InAlCl₆ (space group C2, No. 5), biaxially strained by +1% in the (001) plane by PET-MAD-S 1.6+D3(BJ) (machine-learned potential) → lowest Γ-point phonon frequency excluding acoustic modes (imaginary reported as negative) 83.05 cm⁻¹